Computed values

Q: What does DFT-PBEsol give for a neutral vacant magnesium site in MgRuSn₄ (I4/mcm, No. 140) (24-site supercell, all Δμ = 0 relative to the elemental phases)?
A: The E_form is 0.79 eV.

Q: What does SevenNet-0 (machine-learned potential) give for a neutral S-on-C antisite in B2CS (R3m) (28-atom cell, from the pure elements)?
A: The E_form is -0.36 eV.

Q: What does DFT-PBEsol give for a neutral vacant gold site in Au₂Pb (Fd-3m, No. 227) (Pb-rich limit, 24-atom supercell)?
A: The E_form is 0.66 eV.

Q: What does rev-vdW-DF2 give for a neutral vacant zirconium site in HfZr₂N₃ (I4/mmm, No. 139) (30-site supercell, all Δμ = 0 relative to the elemental phases) (remark: doubtful: it includes the strain energy of another functional's geometry)?
A: The E_form is 2.59 eV.

Task: estimate the r2SCAN+D4 result for a neutral Li interstitial in In2GaAlO6 (P-6m2) (30-atom cell, from the pure elements).
Answer: E_form 0.87 eV

Q: What does MACE-MPA-0 (machine-learned potential) give for a neutral vacant gallium site (site 1 of 2) in CaGa₄O₇ (C2/c, No. 15) (24-site supercell, all Δμ = 0 relative to the elemental phases)?
A: The E_form is 9.63 eV.

Task: estimate the PET-OMat-S (machine-learned potential) result for a neutral vacant ruthenium site in FeSi-type RuSi (Si-rich limit, 32-atom supercell).
Answer: E_form 0.20 eV

Task: estimate the DFT-PBE result for a neutral vacant oxygen site (next to 1 W) in WMoO₆ (P4mm, No. 99) (32-site supercell, all Δμ = 0 relative to the elemental phases).
Answer: E_form 3.18 eV

Task: estimate the DFT (r2SCAN) result for a neutral silicon interstitial in Co₂NiSi₆ (I4/mmm, No. 139) (45-site supercell, all Δμ = 0 relative to the elemental phases).
Answer: E_form 3.01 eV

Task: estimate the PET-OMat-S (machine-learned potential) result for a neutral platinum antisite on the silicon site in HfPtSi (Pnma, No. 62) (24-site supercell, all Δμ = 0 relative to the elemental phases).
Answer: E_form 0.78 eV

Q: What does TPSS give for a neutral antimony antisite on the aluminum site in Al₄Sb₃As (P-43m, No. 215) (32-site supercell, all Δμ = 0 relative to the elemental phases) (remark: doubtful: it includes the strain energy of another functional's geometry)?
A: The E_form is 1.68 eV.

Q: What does PET-OMat-S (machine-learned potential) give for neutral carbon at an interstitial site in anti-NiAs-type RhB (B-rich limit, 32-atom supercell)?
A: The E_form is 3.97 eV.

Task: estimate the r2SCAN+D3(BJ) result for a neutral vacant selenium site (site 1 of 2) in Bi₃SbSe₂Te₄ (Cm, No. 8) (30-site supercell, all Δμ = 0 relative to the elemental phases).
Answer: E_form 1.81 eV

Task: estimate the MACE-MPA-0+D3(BJ) (machine-learned potential) result for neutral boron at an interstitial site in tsumoite (BiTe) (Bi-rich limit, 36-atom supercell).
Answer: E_form 2.72 eV

Task: estimate the r2SCAN+SOC result for a neutral vacant hafnium site in Hf₂CN (P-3m1, No. 164) (36-site supercell, all Δμ = 0 relative to the elemental phases) (remark: doubtful: it includes the strain energy of another functional's geometry).
Answer: E_form 6.06 eV

Q: What does DFT-PBE give for a neutral N-on-P antisite in Al2NP (P3m1) (36-atom cell, from the pure elements) (remark: doubtful: it includes the strain energy of another functional's geometry)?
A: The E_form is -2.05 eV.

Q: What does DFT-PBEsol give for neutral carbon at an interstitial site in MoN (P6₃/mmc, No. 194) (Mo-rich limit, 32-atom supercell)?
A: The E_form is 3.65 eV.

Task: estimate the PET-OMat-S (machine-learned potential) result for a neutral silicon antisite on the cobalt site in CoSi₂ (R-3m, No. 166) (biaxially strained by -2.25% in the (111) plane, supercell of 24 atoms, silicon-rich).
Answer: E_form 1.30 eV

Q: What does DFT-PBE give for a neutral vacant lithium site (next to 4 Ag and 4 Li) in Li₂AgAl (F-43m, No. 216) (32-site supercell, all Δμ = 0 relative to the elemental phases) (remark: doubtful: it includes the strain energy of another functional's geometry)?
A: The E_form is 1.21 eV.

Q: What does PET-OMat-S (machine-learned potential) give for a neutral H interstitial in wurtzite GeC (P63mc) (48-atom cell, Ge-rich)?
A: The E_form is 1.80 eV.

Task: estimate the PET-OMat-S (machine-learned potential) result for a neutral vacant selenium site in CdZnSeTe (P3m1, No. 156) (36-site supercell, all Δμ = 0 relative to the elemental phases).
Answer: E_form 2.72 eV

Q: What does r2SCAN+rVV10 give for a neutral vacant tungsten site in TaWS₄ (P-6m2, No. 187) (24-site supercell, all Δμ = 0 relative to the elemental phases) (remark: doubtful: it includes the strain energy of another functional's geometry)?
A: The E_form is 6.45 eV.

Task: estimate the rSCAN result for a neutral P vacancy (site 2 of 2) in Ga3PAs2 (P3m1) (36-atom cell, from the pure elements) (remark: doubtful: it includes the strain energy of another functional's geometry).
Answer: E_form 3.54 eV

Q: What does DFT-PBE give for neutral nitrogen at an interstitial site in Ni₃In (Pm-3m, No. 221) (Ni-rich limit, 32-atom supercell)?
A: The E_form is -0.75 eV.

Q: What does DFT-PBE give for a neutral vacant nitrogen site (next to 3 Sc and 3 Y) in YScGaN₃ (P3m1, No. 156) (24-site supercell, all Δμ = 0 relative to the elemental phases)?
A: The E_form is 3.88 eV.

Q: What does PET-OMat-S (machine-learned potential) give for a neutral lithium antisite on the tantalum site in ferroelectric LiTaO₃ (R3c, No. 161) (40-site supercell, all Δμ = 0 relative to the elemental phases)?
A: The E_form is 12.39 eV.

Q: What does DFT (LDA) give for a neutral silicon antisite on the germanium site (next to 4 Ge) in Ge₃Si (C2/m, No. 12) (biaxially strained by +1% in the (11-20) plane, supercell of 32 atoms, silicon-rich) (remark: doubtful)?
A: The E_form is 0.10 eV.

Task: estimate the SevenNet-0 (machine-learned potential) result for a neutral phosphorus antisite on the lithium site in NaLiAsPN₄ (I-4, No. 82) (32-site supercell, all Δμ = 0 relative to the elemental phases).
Answer: E_form 3.70 eV

Task: estimate the DFT-PBEsol result for a neutral Ta vacancy (next to 3 Ge and 7 Si) in Ta2W2Ge3Si5 (Pm) (24-atom cell, from the pure elements).
Answer: E_form 3.47 eV

Q: What does PET-OMAD-S (machine-learned potential) give for a neutral vacant aluminum site (site 2 of 2) in C14 ZrAl₂ (Al-rich limit, 36-atom supercell)?
A: The E_form is 1.84 eV.

Task: estimate the DFT-PBEsol result for a neutral vacant silicon site (site 8 of 15) in GeSi₁₅ (Cm, No. 8) (Si-rich limit, 48-atom supercell).
Answer: E_form 2.75 eV

Q: What does PET-OMat-S (machine-learned potential) give for a neutral vacant tellurium site (next to 3 Ge) in GeSb₂Te₄ (R3m, No. 160) (28-site supercell, all Δμ = 0 relative to the elemental phases) (remark: doubtful: it includes the strain energy of another functional's geometry)?
A: The E_form is 1.45 eV.